Simulation summary

formula & symmetry & case & method & remark & CO$_2$ dissociation barrier starting from the gas-phase molecule, with energies and relaxed structures from a machine-learned interatomic potential [eV] & activation energy for CO$_2$* dissociation (ML potential energies and geometries) [eV] & E$_{TS}$ for CO$_2$ dissociation (relaxed and evaluated with an ML potential) [eV] & dissociative adsorption energy of CO$_2$ with fragments on neighboring sites, relaxed and evaluated with a machine-learned potential [eV] \\
\hline
CoIn2 & Fddd & (011) surface & PET-MAD, on structures that it relaxed and DFT didn't & on (011), C next to Co, O to In & 0.33 & 0.76 & 0.33 & -0.61 \\
MgCr2O4 & Fd-3m & (100) surface & PET-MAD, on structures that it relaxed and DFT didn't & on (100), next to Cr & 0.42 & 0.93 & 0.42 & -0.39 \\